- LaTi2Zn9 (space group C2/m, No. 12), Vac(Zn)× center (6-fold site), 36-atom host supercell, chemical potentials taken from the elemental phases: WC (remark: doubtful: it includes the strain energy of another functional's geometry) formation energy 1.87 eV
- Nb2MoAl3N6 (space group P3m1, No. 156), H(i)× center, 48-atom host supercell, chemical potentials taken from the elemental phases: HSE06 (remark: doubtful: it includes the strain energy of another functional's geometry) formation energy -1.02 eV
- ordered TaAs0.4P0.6 (space group P-6m2, No. 187), Vac(Ta)× center (site 3 of 3), 30-atom host supercell, chemical potentials taken from the elemental phases: PBEsol formation energy 4.58 eV
- Hf5ZrC3N3 (space group Amm2, No. 38), C(N)× center (next to 5 Hf and 1 Zr), 24-atom host supercell, chemical potentials taken from the elemental phases: PET-OMat-S (machine-learned potential) formation energy 1.52 eV